{"formula": "gamma-Ca2SiO4", "sg": "Pnma", "xc": "r2SCAN", "thermal pressure coefficient along the a axis at 300 K [MPa/K]": 2.0, "thermal pressure coefficient along the b axis at 300 K [MPa/K]": 2.6, "temperature derivative of thermal pressure in the c direction at 300 K [MPa/K]": 2.4}